LaRh$_{2}$ScTe$_{2}$ [P$\bar{4}$m2] was studied in PET-OMat-S (machine-learned potential), where its G$_{Hill}$ equals 40.18 GPa, its E$_{VRH}$ equals 105.2 GPa, its elastic modulus C$_{11}$ equals 150.6 GPa, its elastic modulus C$_{12}$ equals 69.00 GPa, its elastic modulus C$_{13}$ equals 57.24 GPa and its elastic modulus C$_{33}$ equals 160.9 GPa.
Within SevenNet-0 (machine-learned potential), CdHg$_{2}$S$_{4}$Zn [P1] is found to have a G$_{Hill}$ of 15.62 GPa, an E$_{VRH}$ of 42.65 GPa, a Γ-point frequency of the computational cell's topmost phonon branch of 280.6 cm^-1, an energy per atom referenced to the I$\bar{4}$2m atomic arrangement of 3.991 meV per atom, a Poisson's ratio ν$_{H}$ in the Hill approximation of 0.365 and a polycrystalline longitudinal elastic wave velocity v$_{l}$ of 3.541 km/s.
Within SevenNet-l3i5 (machine-learned potential), N$_{2}$NiOSr$_{3}$ [P4/mmm] (remark: not the ground state) is found to have a G$_{Hill}$ of 37.35 GPa, an E$_{VRH}$ of 95.43 GPa, an elastic modulus C$_{11}$ of 115.7 GPa, an elastic modulus C$_{12}$ of 45.93 GPa, an elastic modulus C$_{13}$ of 39.89 GPa and an elastic modulus C$_{33}$ of 166.0 GPa.
HfSe$_{2}$ [Pnma] was studied in r2SCAN+D3(BJ), where its G$_{Hill}$ equals 27.94 GPa, its E$_{VRH}$ equals 75.95 GPa, its Poisson's ratio ν$_{H}$ in the Hill approximation equals 0.359, its polycrystalline longitudinal elastic wave velocity v$_{l}$ equals 3.728 km/s and its transverse elastic wave velocity in the polycrystal equals 1.749 km/s.
BrOY [R$\bar{3}$m] was studied in PET-OMAD-S+D3(BJ) (machine-learned potential), where its G$_{Hill}$ equals 23.55 GPa, its E$_{VRH}$ equals 61.05 GPa, its elastic modulus C$_{11}$ equals 126.0 GPa, its elastic modulus C$_{12}$ equals 52.25 GPa, its elastic modulus C$_{13}$ equals 19.67 GPa and its elastic modulus C$_{33}$ equals 59.36 GPa.
CoFe$_{3}$MnPt [Pmm2] was studied in PBEsol (remark: doubtful), where its G$_{Hill}$ equals 109.4 GPa, its E$_{VRH}$ equals 276.9 GPa, its Poisson's ratio ν$_{H}$ in the Hill approximation equals 0.265, its polycrystalline longitudinal elastic wave velocity v$_{l}$ equals 5.483 km/s, its transverse elastic wave velocity in the polycrystal equals 3.099 km/s and its elastic-constant Debye temperature T$_{D}$ equals 453.6 K.
FeK$_{2}$Se$_{2}$ [Ibam] was studied in PET-OMat-S (machine-learned potential), where its G$_{Hill}$ equals 9.64 GPa, its E$_{VRH}$ equals 24.97 GPa, its Poisson's ratio ν$_{H}$ in the Hill approximation equals 0.296, its polycrystalline longitudinal elastic wave velocity v$_{l}$ equals 3.200 km/s, its transverse elastic wave velocity in the polycrystal equals 1.724 km/s and its elastic-constant Debye temperature T$_{D}$ equals 184.6 K.
Within PET-OMat-S (machine-learned potential), C$_{3}$HfNbTa$_{2}$ [R3m] is found to have a G$_{Hill}$ of 103.6 GPa, an E$_{VRH}$ of 270.4 GPa, an elastic modulus C$_{11}$ of 435.4 GPa, an elastic modulus C$_{12}$ of 134.9 GPa, an elastic modulus C$_{13}$ of 136.9 GPa and an elastic modulus C$_{33}$ of 396.2 GPa.